With a dielectric-dependent hybrid + SOC, we obtain for a SrZrO3/Sr0.5Pb0.5HfO3 heterostructure, strained to SrZrO3 (001) a valence-band offset (SrZrO3 minus Sr0.5Pb0.5HfO3) of -1.20 eV, a theoretical energy gap of SrZrO3 of 5.93 eV and a theoretical energy gap of Sr0.5Pb0.5HfO3 of 4.30 eV.
Calculations on InP/GaP0.375Sb0.625 on InP(001) with HSE06 + SOC yield a valence-band offset (InP minus GaP0.375Sb0.625) of -0.812 eV and a theoretical energy gap of InP of 1.38 eV.
With a dielectric-dependent hybrid + SOC, we obtain for a BiGaO3/KTaO3 heterostructure, strained to KTaO3 (001) a valence-band offset (BiGaO3 minus KTaO3) of 0.976 eV, a theoretical energy gap of BiGaO3 of 2.97 eV and a theoretical energy gap of KTaO3 of 3.78 eV.
With HSE06 + SOC, we obtain for In0.25Ga0.75N/Al0.375Ga0.625N on ZnO(10−10) (remark: this method failed a lab check: barrier for holes) a valence-band offset (In0.25Ga0.75N minus Al0.375Ga0.625N) of 0.324 eV.
Calculations on a LaIn0.5Y0.5O3/Ba0.5Pb0.5ZrO3 heterostructure, strained to LaSc0.75Lu0.25O3 (001) with a dielectric-dependent hybrid + SOC yield a valence-band offset (LaIn0.5Y0.5O3 minus Ba0.5Pb0.5ZrO3) of -0.467 eV, a theoretical energy gap of LaIn0.5Y0.5O3 of 6.27 eV and a theoretical energy gap of Ba0.5Pb0.5ZrO3 of 4.18 eV.
With HSE06 + SOC, we obtain for an In0.0625Al0.25Ga0.6875N/GaN heterostructure, strained to GaN (0001) (remark: this method failed a lab check: barrier for holes) a valence-band offset (In0.0625Al0.25Ga0.6875N minus GaN) of -0.144 eV.
With HSE06 + SOC, we obtain for Ge/Si0.5625Ge0.34375Sn0.09375 on Si0.5625Ge0.34375Sn0.09375(001) a valence-band offset (Ge minus Si0.5625Ge0.34375Sn0.09375) of 0.377 eV, a theoretical energy gap of Ge of 0.709 eV and a theoretical energy gap of Si0.5625Ge0.34375Sn0.09375 of 0.852 eV.
With HSE06 + SOC, we obtain for AlN/GaN on GaN(0001) (remark: this method failed a lab check: barrier for holes) a valence-band offset (AlN minus GaN) of -0.487 eV. Experimentally, the interface of AlN with GaN (wurtzite) has a valence band offset of 0.7 eV (in size).